Computed values

With r2SCAN with HSE06 band edges, we obtain for interstitial Ni (Ni_i) in ordered In0.125Al0.875N [Cm] (atomically ordered alloy) (remark: a lower state may be missing; less sure for a partly filled d or f shell; the host's gap may be too narrow) a (2+/+) thermodynamic transition level above the valence band edge of 1.92 eV, a (2+/+) thermodynamic transition level below the conduction band edge of 2.61 eV, a (+/0) thermodynamic transition level above the valence band edge of 2.67 eV and a (+/0) thermodynamic transition level below the conduction band edge of 1.86 eV.

With r2SCAN with HSE06 band edges, we obtain for a W dopant on an Al site (W_Al) in yttrium aluminum garnet (Al5O12Y3) (16a site, CN = 6 (O), d_avg = 1.92 Å) (remark: spin-orbit coupling matters here, and is left out; less sure for a partly filled d or f shell; an unsure finite-size correction; the host's gap may be too narrow) a (3+/2+) thermodynamic transition level above the valence band edge of 2.55 eV and a (3+/2+) thermodynamic transition level below the conduction band edge of 3.71 eV.

Calculations on an Y dopant on a Si site (Y_Si) in 4H-CSi (energetically preferred configuration in each charge state) with HSE (remark: the spin is unsure; not checked against measurements) yield a (+/0) thermodynamic transition level above the valence band edge of 0.23 eV, a linear pressure coefficient of ε(+1/0) − E_VBM of 3 meV/GPa and a d(EC − ET)/dp, +1/0 level of -1 meV/GPa.

With r2SCAN+rVV10, we obtain for a vacancy of P in free-standing monolayer phosphorene (remark: such values missed their lab check) a (0/−) thermodynamic transition level above the valence band edge of 0.78 eV, a (0/−) thermodynamic transition level below the conduction band edge of 0.26 eV and a vacuum-aligned ε(0/-1) of -4.42 eV.

With G0W0 from r2SCAN + r2SCAN relaxation energies, we obtain for a Ge dopant on a Zr site (Ge_Zr) in ordered Hf0.5Zr0.5O2 [Cmmm] (remark: the host's gap may be too narrow; not converged with the cell's size; not checked against measurements) a (0/2−) thermodynamic transition level above the valence band edge of 4.17 eV.

With r2SCAN with HSE06 band edges, we obtain for a C dopant on a Pb site (C_Pb) in O6Pb2TiZr [R3m] (3a site, CN = 9 (O), d_avg = 2.77 Å) (remark: a charge may not be stable; the host's gap is unsure) a (2+/0) thermodynamic transition level above the valence band edge of 2.78 eV and a (2+/0) thermodynamic transition level below the conduction band edge of 1.10 eV.

With r2SCAN with HSE06 band edges, we obtain for a Ce dopant on a Si site (Ce_Si) in sinoite (N2OSi2) (remark: less sure for a partly filled d or f shell; an unsure finite-size correction; a charge may not be stable; the host's gap may be too narrow; not checked against measurements) a (2−/3−) thermodynamic transition level above the valence band edge of 6.18 eV and a (2−/3−) thermodynamic transition level below the conduction band edge of 0.44 eV.

Calculations on Cr substituting for Mo adjacent to V_S in free-standing monolayer 2H-MoS2 with rev-vdW-DF2 (remark: its spin or shape changed in this method; such values missed their lab check) yield a (+/0) thermodynamic transition level above the valence band edge of -0.29 eV, a (+/0) thermodynamic transition level below the conduction band edge of 2.02 eV, a vacuum-aligned ε(+1/0) of -6.45 eV, a (0/−) thermodynamic transition level above the valence band edge of 1.16 eV, a (0/−) thermodynamic transition level below the conduction band edge of 0.57 eV and a vacuum-aligned ε(0/-1) of -5.00 eV.

With r2SCAN with HSE06 band edges, we obtain for interstitial Ag (Ag_i) in cubic O3Y2 (remark: a lower state may be missing; less sure for a partly filled d or f shell; the carriers may be the host's own; an unsure finite-size correction; a charge may not be stable; the host's gap may be too narrow) a (3+/2+) thermodynamic transition level above the valence band edge of 0.62 eV and a (3+/2+) thermodynamic transition level below the conduction band edge of 5.04 eV.

Calculations on a Lu dopant on a Hf site (Lu_Hf) in monoclinic HfO2 (net magnetization 2 μB (q = +1), 1 μB (q = 0)) with HISS (remark: the same atoms are lower as another defect; the host itself traps this carrier about as well; this method missed its lab check) yield a (+/0) thermodynamic transition level above the valence band edge of 0.78 eV and a (+/0) thermodynamic transition level below the conduction band edge of 5.80 eV.

Calculations on oxygen interstitial (O_i) in a-In-Ga-Zn-O with In:Ga:Zn = 1:3:6 (at a site where it rests at charge 0 as a peroxide ion, with O bonded to Ga at 1.92 Å, Zn at 2.13 Å, Zn at 2.19 Å, and O bonded to Zn at 2.08 Å, Ga at 2.08 Å) with r²SCAN (remark: a learned potential made the glass; not checked against measurements, and a related check on crystals missed; one site in one model; includes a lasting rearrangement of the glass) yield a (0/2−) thermodynamic transition level above the valence band edge of 0.28 eV.

With r2SCAN+rVV10 with spin–orbit coupling, we obtain for Mg_W in free-standing monolayer 2H-WS2 (remark: such values missed their lab check) a (−/2−) thermodynamic transition level above the valence band edge of 1.85 eV, a (−/2−) thermodynamic transition level below the conduction band edge of -0.14 eV and a vacuum-aligned ε(-1/-2) of -3.87 eV.